Compound & Space group & Theory & E_f [eV/atom] \\
\hline
Au1 In2 Li1 Te4 & I-42m, no. 121 & r2SCAN+rVV10 & -0.48 \\
In1 Mg1 Pd2 & P4/mmm, no. 123 & DFT (r2SCAN) & -0.69 \\